Task: estimate the r2SCAN result for the (100) elpasolite Rb2NaYF6 surface (terminated by half a plane of Rb2F2, with NaYF4 beneath, from the bulk band edges).
Answer: CBM depth below vacuum -0.20 eV

Q: What does r²SCAN+rVV10 give for the (010) surface of Cu(BF4)2 in C2/m (ending in 2 F over CuB2F4, from the bulk band edges)?
A: The CBM depth below vacuum is 7.12 eV.

Q: What does r2SCAN give for the (001) CaTi2F10 surface in C2 (terminated by half a plane of F, with F and TiF beneath, from the bulk band edges)?
A: The CBM depth below vacuum is 5.60 eV.

Q: What does r2SCAN give for the (100) PdHfF6 surface in Fm-3m (F-terminated, with PdHfF4 beneath, from the bulk band edges)?
A: The CBM depth below vacuum is 5.86 eV.

Task: estimate the r2SCAN result for the (111) Cu2CdGeSe2S2 surface in Fmm2 (terminated by half a plane of Cd, with Se beneath, from the bulk band edges).
Answer: CBM depth below vacuum 4.21 eV

Q: What does r2SCAN give for the (010) Ba2LaAg5S6 surface in C2/m (Ba2LaAg5S6-terminated, with Ba2LaAg5S6 beneath, from the bulk band edges)?
A: The CBM depth below vacuum is 2.89 eV.

Q: What does r2SCAN give for the (010) simmonsite Na2LiAlF6 surface (F-terminated, with F beneath, from the bulk band edges)?
A: The CBM depth below vacuum is 1.21 eV.

Q: What does HSE06 give for the (11-1) monoclinic CuF2 surface (F-terminated, with F and 2 Cu beneath, from the bulk band edges)?
A: The CBM depth below vacuum is 4.38 eV.

Q: What does HSE06 give for the (100) LiH2PO3 surface in Pna21 (O-terminated, with Li beneath, from the bulk band edges)?
A: The CBM depth below vacuum is -0.62 eV.

Q: What does HSE06 give for the (110) M-type LuTaO4 surface (LuO-terminated, with O beneath, from the bulk band edges)?
A: The CBM depth below vacuum is 0.82 eV.

Q: What does r2SCAN give for the (001) surface of YInO3 in Pnma (ending in O over 2 O and Y, from the bulk band edges)?
A: The CBM depth below vacuum is 2.36 eV.

Task: estimate the HSE06 result for the (10-14) AgTi2(PO4)3 surface in R-3c (O-terminated, with TiO beneath, from the bulk band edges).
Answer: CBM depth below vacuum 3.99 eV

Q: What does r2SCAN give for the (101) Ba2Zn3As2O2 surface in I4/mmm (ZnO-terminated, with As beneath, from the bulk band edges)?
A: The CBM depth below vacuum is 3.74 eV.

Q: What does r2SCAN give for the (100) pyrite-type PdF2 surface (F-terminated, with Pd beneath, from the bulk band edges)?
A: The CBM depth below vacuum is 5.28 eV.

Q: What does r2SCAN give for the (010) Pb3O4 surface in Pbam (terminated by Pb (out of PbO), with O (out of PbO) and O beneath, from the bulk band edges)?
A: The CBM depth below vacuum is 2.91 eV.

Q: What does r2SCAN give for the (010) TmP5 surface in P21/m (terminated by half a plane of TmP, with P beneath, from the bulk band edges) (remark: 4f levels left out)?
A: The CBM depth below vacuum is 4.57 eV.

Q: What does HSE06 give for the (101) stannite Cu2FeSnS4 surface (terminated by half a plane of Sn, with S beneath, from the bulk band edges)?
A: The CBM depth below vacuum is 4.40 eV.

Q: What does r2SCAN give for the (100) Sr2HfGeO6 surface in P4/mmm (Sr2O2-terminated, with HfGeO4 beneath, from the bulk band edges)?
A: The CBM depth below vacuum is 1.41 eV.

Task: estimate the HSE06 result for the (001) CH3NH3AsO2·H2O surface in P21 (H-terminated, with O beneath, from the bulk band edges).
Answer: CBM depth below vacuum 0.92 eV

Q: What does r²SCAN+rVV10 give for the (130) Ca3As4 surface in Fdd2 (terminated by half a plane of As, with 2 Ca (out of 3 Ca) and 2 As beneath, from the bulk band edges)?
A: The CBM depth below vacuum is 3.42 eV.

Q: What does r2SCAN give for the (100) SrGa2O4 surface in Ama2 (GaO-terminated, with O beneath, from the bulk band edges)?
A: The CBM depth below vacuum is 4.80 eV.

Task: estimate the r2SCAN result for the (100) surface of V9Te8 in P1 (ending in 2 Te over V, from the bulk band edges).
Answer: CBM depth below vacuum 4.72 eV

Task: estimate the HSE06 result for the (1-10) C12H24Br2FeN24O6 surface in P-1 (terminated by O (out of NO2), with H (out of 3 H), H, H (out of 3 H), Br (out of BrO), O (out of BrO), 2 H (out of 3 H), 2 H (out of 3 H), H, NO (out of NO2) and C2N beneath, from the bulk band edges).
Answer: CBM depth below vacuum 4.04 eV

Q: What does HSE06 give for the (110) Ba2RuF8 surface in C2/m (F-terminated, with Ba beneath, from the bulk band edges)?
A: The CBM depth below vacuum is 3.86 eV.